Calculated properties

HSE06 predicts that the Hf_Si–Mg_Si pair in alpha-quartz silica (P3221) (charge-state-specific ground-state geometry) (remark: the pair may not be bound; not checked against measurements) has a relaxation volume (charge -2, Fermi level at the valence band top) of 37.5 Å³, a relaxation volume (charge -2, Fermi level at the conduction band bottom) of 3.8 Å³, a slope of the formation energy with tensile biaxial strain in the (001) plane (charge -2, Fermi level at the valence band top) of -168 meV/%, a slope of the formation energy with tensile strain under uniaxial stress along [100] (charge -2, Fermi level at the valence band top, minimum over orientations) of -116 meV/% and a slope of the formation energy with tensile strain under uniaxial stress along [100] (charge -2, Fermi level at the valence band top, maximum over orientations) of -43 meV/%.